Computed values

| Crystal | Symmetry | System | Theory | Remark | Result | measured |
|---|---|---|---|---|---|---|
| monoclinic Au1 Bi3 Na2 S8 Zr1 | C2/m | - | HSE06 | - | volumetric mass density 5.462 g/cc; nearest-neighbor distance averaged over all atoms 2.609 Å; a-axis lattice constant 13.71 Å; length of lattice vector b 7.955 Å; c 8.619 Å; conventional-cell β 128.1 deg | - |
| monoclinic Al2 B6 Cr6 Ga1 | C2/m | - | r2SCAN | - | calculated energy band gap 0.00 eV | - |
| InAl4NSb4 | I-4 | at 1 GPa | PBEsol | - | harmonic mean of the directional hole effective masses 0.501 m_e; Voigt–Reuss–Hill shear modulus 31.80 GPa; E_VRH 82.98 GPa; elastic stiffness coefficient c11 105.6 GPa; elastic stiffness coefficient c12 49.02 GPa | - |
| rhombohedral I6 In1 K2 Sc1 | R3 | - | HSE06 | - | calculated energy band gap 2.88 eV | - |
| tetragonal Ce1 In1 O1 Se2 | P4/nmm | - | r2SCAN+SOC | - | DOS within ~0.2 eV of E_F 0.716 states/eV per atom; maximum atom-resolved spin moment 0.582 μ_B; magnitude of the largest atomic orbital magnetic moment 0.094 μ_B | - |
| trigonal ordered Sn0.375Ge0.3125Si0.3125 | P3m1 | - | SOGGA | - | calculated energy band gap 0.00 eV | - |
| MoIrAu | P21/m | - | TM | - | volume per atom 15.3 Å³ per atom | - |
| ZrW2 | Fd-3m | - | r2SCAN | - | a-axis lattice constant 7.636 Å; volumetric mass density 13.69 g/cc; nearest-neighbor distance averaged over all atoms 2.855 Å | a = 7.62 Å (MgCu2 type), density = 14.31 g/cm³ (Cu2Mg type) |
| Mg2Au2Ga | Immm | - | PBEsol | - | DOS within ~0.2 eV of E_F 0.279 states/eV per atom | - |
| TeSeO4 | C2 | - | rev-vdW-DF2 | - | volumetric mass density 4.814 g/cc; nearest-neighbor distance averaged over all atoms 1.817 Å; a-axis lattice constant 13.67 Å; length of lattice vector b 7.894 Å; c 9.717 Å; conventional-cell β 134.6 deg | TeSeO4 (Cc): density = 4.927 g/cm³ (X-ray diffraction) |
| B20 chromium monogermanide | - | -0.75% [111] uniaxial strain | rev-vdW-DF2 | - | DOS within ~0.2 eV of E_F 1.012 states/eV per atom; electron spin polarization in an energy window around E_F 25.20 %; maximum atom-resolved spin moment 0.720 μ_B | - |
| trigonal Ba3 Nb2 O9 Ti1 | P-3m1 | - | MACE-MPA-0 (machine-learned potential) | without LO-TO splitting | ω_max(Γ) 553 cm-1 | - |